Simulation summary

When MgCuZn4 in Pmma, No. 51 is calculated with r²SCAN, the reflectivity at 450 nm is 76 %, the reflectivity at 550 nm is 72 %, the reflectivity at 633 nm is 70 % and the reflectivity at 650 nm is 69 %.

We ran r²SCAN on Sr2Pt6GeAs in C2/m and found that its σ_abs/V for a small spherical nanoparticle in water at λ = 400–700 nm is 17 μm²/μm³ and its σ_abs/V for a small spherical nanoparticle in water at λ = 700–1350 nm is 5.8 μm²/μm³.

When Pd13Cu3 in Amm2 is calculated with r²SCAN, the E_f is -0.03 eV atom⁻¹.

We ran r²SCAN on Y2Rh3IrGe4 in P-4m2, No. 115 and found that its Y 4d orbital occupancy per atom is 2.0, its barycentre of the filled part of the Y 4d band referenced to the Fermi energy is -2.93 eV, its Rh 4d orbital occupancy per atom is 8.4, its barycentre of the filled part of the Rh 4d band referenced to the Fermi energy is -3.21 eV, its Ir 5d orbital occupancy per atom is 8.1 and its barycentre of the filled part of the Ir 5d band referenced to the Fermi energy is -3.47 eV.